{"compound": "monoclinic FeGa3O6", "space_group": "C2/c", "method": "r2SCAN+rVV10", "largest atomic magnetic moment [μB]": 3.92, "magnetisation μ_0M [T]": 0.00, "FM stabilisation energy against the most favourable competing order [meV per magnetic atom]": -8}
{"compound": "Mn2ZnSb2", "space_group": "Amm2", "method": "r2SCAN", "largest atomic magnetic moment [μB]": 4.10, "magnetisation μ_0M [T]": 0.00, "unsigned degree of spin polarisation at E_F [%]": 0.00, "FM stabilisation energy against the most favourable competing order [meV per magnetic atom]": -20}